Computed values

## Mn1 Ni1 Rh1 Sn1 in F-43m
r2SCAN + spin-orbit coupling results
magnetic polarization J (spin only): 0.99 T
measured: Mn1 Ni1 Rh1 Sn1 (L2_1 Heusler, Fm-3m): saturation moment per atom 1.01 μB

## VMnFe6 in Pm-3
r2SCAN + spin-orbit coupling results
magnetic polarization J (spin only): 1.34 T

## Cl2 F4 Rb2 Rh1 in I4/mmm
r2SCAN + spin-orbit coupling results
magnetic polarization J (spin only): 0.06 T

## As1 Fe1 Ni1 in P4/nmm
r2SCAN + spin-orbit coupling results
magnetic polarization J (spin only): 0.81 T